Task: estimate the r2SCAN+rVV10 result for Si23C20N31H26 glass (at.%, 2.621 g/cm3) (remark: a learned potential made the glass).
Answer: harmonic heat capacity (100 K) 0.188 J/(g K), harmonic heat capacity (150 K) 0.357 J/(g K), harmonic heat capacity (200 K) 0.520 J/(g K), harmonic heat capacity (250 K) 0.670 J/(g K), harmonic heat capacity (300 K) 0.805 J/(g K) and harmonic heat capacity (400 K) 1.03 J/(g K)